| compound | case | method | remark | mean energy of the Sb p level in the valence band (above the valence band edge) [eV] | bottom of the Sb p level in the valence band (above the valence band edge) [eV] | top of the Sb p level in the valence band (above the valence band edge) [eV] | filling of the Sb p level in the valence band [%] | share on Sb of the Sb p level in the valence band [%] |
|---|---|---|---|---|---|---|---|---|
| 4H-SiC (P63mc) with Sb on 2.08% of the C sites (1.0×10²¹ cm⁻³) | periodic array of neutral dopants, site beside 4 Si (hexagonal), at the undoped r2SCAN lattice, site symmetry 3m, no spin-orbit coupling | TASK on r2SCAN geometries | not checked against measurements; another form is close in energy, and other methods may prefer it | -0.28 | -0.53 | -0.04 | 100 | 29 |